* CuV₂O₆ (copper metavanadate) (#2): r²SCAN (remark: the magnetic order is undecided) energy by which FM order is favored over the best competing order -0.3 meV per magnetic atom